Calculated properties

As1 B1 In1 P1 [Pmm2], neutral In-on-P antisite (InP), 32-atom cell / r2SCAN (remark: doubtful: the result may have an error that comes from the set-up or the analysis) / mean outward shift of the defect site's first shell of neighbours 0.346 Å
ordered Mg₀.₁₂₅Zn₀.₈₇₅S₀.₅Se₀.₅ [P3m1], neutral vacancy on the S sublattice (VS) (site 3 of 4), 48-atom cell / r2SCAN / mean outward shift of the defect site's first shell of neighbours -0.281 Å / largest shift of a host atom 0.738 Å
Al1 Co1 Cu1 [P2₁/m], (100) facet, 7.7 Å film / HSE03 / computed band gap 0.0 eV
Ag1 C1 Ru1 Y2 [P4/mmm], S substituting for C (SC), 1 in 6 / r²SCAN+SOC / density of states within about 0.4 eV of the Fermi level 0.408 states/eV per atom